Computed values

## GdGaO3 [R-3c]
r²SCAN shifted to the HSE06 gap results
long-wavelength refractive index: 2.03
optical permittivity ε_opt: 4.11
optical constant n at 589 nm: 2.06
optical birefringence (λ → ∞): 0.068
Δn(589 nm): 0.070
Abbe number (νd): 48

## magnesium palladium oxide (Mg2Pd3O8) [#12]
r²SCAN shifted to the HSE06 gap results
long-wavelength refractive index: 2.53
optical permittivity ε_opt: 6.38
optical constant n at 589 nm: 2.72
optical birefringence (λ → ∞): 0.221
Δn(589 nm): 0.264
Abbe number (νd): 8.8

## Tl2SrZnF6 [C2/m]
r²SCAN shifted to the HSE06 gap results
long-wavelength refractive index: 1.73
optical permittivity ε_opt: 3.01
optical constant n at 589 nm: 1.76
optical birefringence (λ → ∞): 0.008
Δn(589 nm): 0.009
Abbe number (νd): 35

## ordered BiOI0.75Cl0.25 [#38]
r²SCAN shifted to the HSE06 gap + spin-orbit coupling results
long-wavelength refractive index: 2.67
optical permittivity ε_opt: 7.14
optical constant n at 589 nm: 3.00
optical birefringence (λ → ∞): 0.261
Δn(589 nm): 0.421
direct-transition absorption onset at α = 1 × 10⁴ cm⁻¹: 2.20 eV

## CsCu2AtCl2 [#11]
r²SCAN shifted to the HSE06 gap + spin-orbit coupling results
long-wavelength refractive index: 2.02
optical permittivity ε_opt: 4.07
optical constant n at 589 nm: 2.10
optical birefringence (λ → ∞): 0.115
Δn(589 nm): 0.161
Abbe number (νd): 14

## cesium lithium gallium fluoride (Cs2LiGa3F12) [#166]
r²SCAN shifted to the HSE06 gap results
long-wavelength refractive index: 1.46
optical permittivity ε_opt: 2.13
optical constant n at 589 nm: 1.47
optical birefringence (λ → ∞): 0.011
Δn(589 nm): 0.011
Abbe number (νd): 98

## RbNa2NpCl6 [R3]
r²SCAN+rVV10 shifted to the HSE06 gap results
long-wavelength refractive index: 1.62
optical permittivity ε_opt: 2.63
optical constant n at 589 nm: 1.64
optical birefringence (λ → ∞): 0.011
Δn(589 nm): 0.015
Abbe number (νd): 45

## C8H9IO2 [#36]
r²SCAN+rVV10 shifted to the HSE06 gap results
long-wavelength refractive index: 1.78
optical permittivity ε_opt: 3.16
optical constant n at 589 nm: 1.82
optical birefringence (λ → ∞): 0.090
Δn(589 nm): 0.102
Abbe number (νd): 24

## Sc2GeS4 [#62]
r²SCAN shifted to the HSE06 gap results
long-wavelength refractive index: 2.81
optical permittivity ε_opt: 7.88
optical constant n at 589 nm: 3.13
optical birefringence (λ → ∞): 0.095
Δn(589 nm): 0.143
direct-transition absorption onset at α = 1 × 10⁴ cm⁻¹: 2.30 eV

## Ba2SrTeO6 [#225]
r²SCAN shifted to the HSE06 gap results
long-wavelength refractive index: 1.87
optical permittivity ε_opt: 3.49
optical constant n at 589 nm: 1.90
Abbe number (νd): 47
direct-transition absorption onset at α = 1 × 10⁴ cm⁻¹: 6.09 eV
calculated blueshift of the absorption onset from the bandgap: 0.78 eV

## rubidium neodymium vanadium oxide (Rb3NdV2O8) [#164]
r²SCAN shifted to the HSE06 gap results
long-wavelength refractive index: 1.82
optical permittivity ε_opt: 3.30
optical constant n at 589 nm: 1.85
optical birefringence (λ → ∞): 0.053
Δn(589 nm): 0.056
Abbe number (νd): 30

## Rb3BAs2 [#15]
r²SCAN+rVV10 shifted to the HSE06 gap results
long-wavelength refractive index: 2.20
optical permittivity ε_opt: 4.83
optical constant n at 589 nm: 2.49
optical birefringence (λ → ∞): 0.643
Δn(589 nm): 1.070
direct-transition absorption onset at α = 1 × 10⁴ cm⁻¹: 2.57 eV

## magnesium beryllium telluride (MgBeTe2) [#115]
r²SCAN shifted to the HSE06 gap + spin-orbit coupling results
long-wavelength refractive index: 2.45
optical permittivity ε_opt: 5.98
optical constant n at 589 nm: 2.60
optical birefringence (λ → ∞): 0.013
Δn(589 nm): 0.014
direct-transition absorption onset at α = 1 × 10⁴ cm⁻¹: 3.13 eV

## cadmium ruthenium oxide (CdRu2O6) [#162]
r²SCAN shifted to the HSE06 gap results
long-wavelength refractive index: 2.81
optical permittivity ε_opt: 7.88
optical constant n at 589 nm: 3.44
optical birefringence (λ → ∞): 0.448
Δn(589 nm): 0.658
direct-transition absorption onset at α = 1 × 10⁴ cm⁻¹: 1.86 eV

## thallium chromium chloride (TlCrCl3) [#62]
r²SCAN+U+rVV10 shifted to the HSE06 gap results
long-wavelength refractive index: 1.97
optical permittivity ε_opt: 3.90
optical constant n at 589 nm: 2.03
optical birefringence (λ → ∞): 0.023
Δn(589 nm): 0.032
direct-transition absorption onset at α = 1 × 10⁴ cm⁻¹: 2.87 eV

## radium scandium americium oxide (Ra2ScAmO6) [#225]
r²SCAN shifted to the HSE06 gap results
long-wavelength refractive index: 2.16
optical permittivity ε_opt: 4.66
optical constant n at 589 nm: 2.24
Abbe number (νd): 16
direct-transition absorption onset at α = 1 × 10⁴ cm⁻¹: 3.03 eV
calculated blueshift of the absorption onset from the bandgap: 0.14 eV

## C7H12Ag3N3O6S [#2]
r²SCAN+rVV10 shifted to the HSE06 gap results
long-wavelength refractive index: 1.87
optical permittivity ε_opt: 3.50
optical constant n at 589 nm: 1.93
optical birefringence (λ → ∞): 0.300
Δn(589 nm): 0.354
Abbe number (νd): 20

## francium silver iron fluoride (Fr2AgFeF6) [#225]
r²SCAN+U shifted to the HSE06 gap results
long-wavelength refractive index: 1.65
optical permittivity ε_opt: 2.74
optical constant n at 589 nm: 1.68
Abbe number (νd): 44
direct-transition absorption onset at α = 1 × 10⁴ cm⁻¹: 4.89 eV
calculated blueshift of the absorption onset from the bandgap: 0.85 eV

## C4H18Cl4MnN8O4 [#14]
r²SCAN+rVV10 shifted to the HSE06 gap results
long-wavelength refractive index: 1.64
optical permittivity ε_opt: 2.70
optical constant n at 589 nm: 1.66
optical birefringence (λ → ∞): 0.162
Δn(589 nm): 0.171
Abbe number (νd): 49

## RaTa6O16 [Amm2]
r²SCAN shifted to the HSE06 gap results
long-wavelength refractive index: 2.15
optical permittivity ε_opt: 4.63
optical constant n at 589 nm: 2.22
optical birefringence (λ → ∞): 0.212
Δn(589 nm): 0.250
Abbe number (νd): 25

## Rb2TcBr5F [#107]
r²SCAN+rVV10 shifted to the HSE06 gap results
long-wavelength refractive index: 1.93
optical permittivity ε_opt: 3.74
optical constant n at 589 nm: 2.03
optical birefringence (λ → ∞): 0.126
Δn(589 nm): 0.166
Abbe number (νd): 11

## cesium potassium uranium oxide (CsKU2O7) [#123]
r²SCAN shifted to the HSE06 gap results
long-wavelength refractive index: 1.99
optical permittivity ε_opt: 3.97
optical constant n at 589 nm: 2.05
optical birefringence (λ → ∞): 0.007
Δn(589 nm): 0.025
Abbe number (νd): 22

## LiSrBS3 [Pnma]
r²SCAN shifted to the HSE06 gap results
long-wavelength refractive index: 2.11
optical permittivity ε_opt: 4.44
optical constant n at 589 nm: 2.18
optical birefringence (λ → ∞): 0.129
Δn(589 nm): 0.155
Abbe number (νd): 19

## cesium titanium iodide (CsTiI3) [#15]
r²SCAN+U+rVV10 shifted to the HSE06 gap results
long-wavelength refractive index: 2.00
optical permittivity ε_opt: 4.02
optical constant n at 589 nm: 2.08
optical birefringence (λ → ∞): 0.034
Δn(589 nm): 0.045
direct-transition absorption onset at α = 1 × 10⁴ cm⁻¹: 2.70 eV